{"formula": "hcp Co", "case": "Li substitutional (Li_Co), substituted fraction x = 1/36", "xc": "SevenNet-l3i5 (machine-learned potential)", "ΔE_sub [eV]": -0.14}
{"formula": "PdPt₅Se₁₂", "sg": "C2/m", "case": "Br-for-Se substitution (Br_Se) (site 4 of 4), substituted fraction x = 1/24", "xc": "DFT-LDA", "remark": "doubtful: it includes the strain energy of another functional's geometry", "ΔE_sub [eV]": -0.01}
{"formula": "AgCuInGaSe4", "sg": "I-4", "case": "Zn substituting for In, 1 in 4", "xc": "GGA-PBEsol", "ΔE_sub [eV]": 0.24}
{"formula": "GeSi₂", "sg": "P6₃/mmc", "case": "Ga-for-Ge substitution (Ga_Ge), substituted fraction x = 1/12", "xc": "PET-OMAD-S (machine-learned potential)", "ΔE_sub [eV]": 0.28}
{"formula": "Ge₃Si₁₀Sn", "sg": "R3m", "case": "In-for-Ge substitution (In_Ge) (site 2 of 3), substituted fraction x = 1/9", "xc": "GGA-PBEsol", "ΔE_sub [eV]": 0.84}
{"formula": "AlO₆Sr₂Zr", "sg": "Fm3̄m", "case": "W-for-Zr substitution (W_Zr), substituted fraction x = 1/4", "xc": "WC", "remark": "doubtful: it includes the strain energy of another functional's geometry", "ΔE_sub [eV]": -0.86}
{"formula": "ZrB2", "sg": "P-3m1", "case": "Sc substituting for Zr, 1 in 18", "xc": "HSE", "remark": "doubtful: it includes the strain energy of another functional's geometry", "ΔE_sub [eV]": 0.21}
{"formula": "HfCu2", "sg": "P6/mmm", "case": "Au substituting for Cu, 1 in 24", "xc": "HSE", "remark": "doubtful: it includes the strain energy of another functional's geometry", "ΔE_sub [eV]": -0.66}
{"formula": "Ti", "sg": "C2/m", "case": "Sc substitutional (Sc_Ti) (site 1 of 2), substituted fraction x = 1/36", "xc": "GGA-PBEsol", "ΔE_sub [eV]": 0.34}
{"formula": "O₂Ru", "sg": "P4₂/mnm", "case": "Pd-for-Ru substitution (Pd_Ru), substituted fraction x = 1/8", "xc": "GGA-PBEsol", "ΔE_sub [eV]": 1.55}
{"formula": "Ti2TaNbC4", "sg": "I4/mmm", "case": "Si substituting for C (next to 2 Nb, 2 Ta and 2 Ti), 1 in 16", "xc": "HSE", "ΔE_sub [eV]": 4.15}
{"formula": "PSb₃Sn₂Zn₂", "sg": "C2", "case": "Ga-for-Sn substitution (Ga_Sn), substituted fraction x = 1/8", "xc": "r²SCAN", "ΔE_sub [eV]": -0.16}
{"formula": "Al₂As₅Ga₄P", "sg": "R3", "case": "Bi-for-As substitution (Bi_As) (site 2 of 3), substituted fraction x = 1/20", "xc": "GAM", "remark": "doubtful: it includes the strain energy of another functional's geometry", "ΔE_sub [eV]": 1.30}
{"formula": "AlNb₂Ta", "sg": "P4/mmm", "case": "Mo-for-Ta substitution (Mo_Ta), substituted fraction x = 1/8", "xc": "HSE", "ΔE_sub [eV]": 0.06}
{"formula": "AgBPt₂", "sg": "P2₁/m", "case": "Pb-for-Ag substitution (Pb_Ag), substituted fraction x = 1/8", "xc": "r²SCAN", "ΔE_sub [eV]": 0.56}
{"formula": "As₂Cd", "sg": "I4₁22", "case": "Pd-for-Cd substitution (Pd_Cd), substituted fraction x = 1/16", "xc": "r²SCAN", "ΔE_sub [eV]": 1.00}